Calculated properties

According to harmonic transition-state theory on rev-vdW-DF2, the reaction CCHCCHCHO* + O* → CCHCCHCO* + OH* on the Ru(0001) surface (remark: this method missed its lab check on barriers) has a lg(kf/s⁻¹) at 200 °C, site-normalised, unit coverages of -2.0, a lg(kf/s⁻¹) at 300 °C, site-normalised, unit coverages of 0.6, a lg(kf/s⁻¹) at 400 °C, site-normalised, unit coverages of 2.4 and a lg(k_rev/s⁻¹) at 300 °C, site-normalised, unit coverages of 3.1.
According to harmonic transition-state theory on RPBE//rev-vdW-DF2, the dissociation of adsorbed CH2CHCH2 into adsorbed CH2CHCH and H on Mo(110) has a base-10 logarithm of the forward reaction rate constant in s⁻¹ at 200 °C of 8.9, a base-10 logarithm of the forward reaction rate constant in s⁻¹ at 300 °C of 9.7, a base-10 logarithm of the forward reaction rate constant in s⁻¹ at 400 °C of 10.4 and a lg(k_rev/s⁻¹) at 300 °C, site-normalised, unit coverages of 5.9.
According to harmonic transition-state theory on rev-vdW-DF2, the reaction NH2* + O* → NH* + OH* on the Ir(111) surface (remark: this method missed its lab check on barriers) has a lg(kf/s⁻¹) at 200 °C, site-normalised, unit coverages of 3.0, a lg(kf/s⁻¹) at 300 °C, site-normalised, unit coverages of 4.8, a lg(kf/s⁻¹) at 400 °C, site-normalised, unit coverages of 6.0 and a lg(k_rev/s⁻¹) at 300 °C, site-normalised, unit coverages of 4.7.
According to harmonic transition-state theory on RPBE//rev-vdW-DF2, CH3OH* dissociation to CH3O* + H* on CO/Rh(111) with 6.0 CO species/nm² (supercell area of 1.01 nm²) has a base-10 logarithm of the forward reaction rate constant in s⁻¹ at 200 °C of 3.2, a base-10 logarithm of the forward reaction rate constant in s⁻¹ at 300 °C of 5.0, a base-10 logarithm of the forward reaction rate constant in s⁻¹ at 400 °C of 6.3 and a lg(k_rev/s⁻¹) at 300 °C, site-normalised, unit coverages of 5.7.
According to harmonic transition-state theory on RPBE//rev-vdW-DF2, the reaction Ti(cyclo[CCHCHCHCH])* → Ti* + cyclo[CCHCHCHCH]* on Si-terminated C54-TiSi2(111) precovered with 8.8 Si per nm² (supercell area of 1.36 nm²) (remark: the surface itself rearranges; the saddle is mainly another motion than the bond's breaking) has a base-10 logarithm of the forward reaction rate constant in s⁻¹ at 200 °C of -15.3, a base-10 logarithm of the forward reaction rate constant in s⁻¹ at 300 °C of -10.3, a base-10 logarithm of the forward reaction rate constant in s⁻¹ at 400 °C of -6.7 and a lg(k_rev/s⁻¹) at 300 °C, site-normalised, unit coverages of 3.8.
At the harmonic transition-state theory on RPBE//rev-vdW-DF2 level, Al(CH3)2Cl(ads) → Al(CH3)Cl(ads) + CH3(ads) on Cu(111) shows a base-10 logarithm of the forward reaction rate constant in s⁻¹ at 200 °C of 7.4, a base-10 logarithm of the forward reaction rate constant in s⁻¹ at 300 °C of 8.3, a base-10 logarithm of the forward reaction rate constant in s⁻¹ at 400 °C of 9.0, a lg(k_rev/s⁻¹) at 300 °C, site-normalised, unit coverages of 11.1 and a log10 of the reactive sticking coefficient at 300 °C of -9.2.
According to harmonic transition-state theory on RPBE//rev-vdW-DF2, the reaction Ru(acac)* → Ru* + acac* on Ru/Si-terminated CsCl-type RuSi(110) (acac: acetylacetonate) has a base-10 logarithm of the forward reaction rate constant in s⁻¹ at 200 °C of -3.3, a base-10 logarithm of the forward reaction rate constant in s⁻¹ at 300 °C of -0.5, a base-10 logarithm of the forward reaction rate constant in s⁻¹ at 400 °C of 1.5 and a lg(k_rev/s⁻¹) at 300 °C, site-normalised, unit coverages of 12.9.
At the harmonic transition-state theory on RPBE//rev-vdW-DF2 level, the reaction SiI2CH3* → SiICH3* + I* on Si-terminated TiSi(210) (axes b < c < a) shows a base-10 logarithm of the forward reaction rate constant in s⁻¹ at 200 °C of 12.2, a base-10 logarithm of the forward reaction rate constant in s⁻¹ at 300 °C of 12.3, a base-10 logarithm of the forward reaction rate constant in s⁻¹ at 400 °C of 12.4 and a lg(k_rev/s⁻¹) at 300 °C, site-normalised, unit coverages of 12.3.
At the harmonic transition-state theory on RPBE//rev-vdW-DF2 level, Si3H8* → SiH3SiHSiH3* + H* on the Si-terminated tetragonal MoSi2(112) surface (remark: the reactant is unbound in this method, so this means little) shows a base-10 logarithm of the forward reaction rate constant in s⁻¹ at 200 °C of 8.1, a base-10 logarithm of the forward reaction rate constant in s⁻¹ at 300 °C of 8.8 and a base-10 logarithm of the forward reaction rate constant in s⁻¹ at 400 °C of 9.3.